Bi3SbS2Te4 (R3m) by r2SCAN+D3(BJ) => orientationally averaged effective hole mass (harmonic average) 2.045 mₑ